PBE0-D3(BJ) run on gaseous Ir(dmamp)3, dmamp: 1-dimethylamino-2-methyl-2-propoxo finished: min. d(Ir-O) (central atom–ligand) = 1.999 Å, maximum centre–ligand Ir–O bond distance = 2.003 Å, min. d(Ir-N) (central atom–ligand) = 2.222 Å, maximum centre–ligand Ir–N bond distance = 2.238 Å, IAO atomic charge at the Ir centre = 1.04 e, Bader charge of the central Ir atom = 1.32 e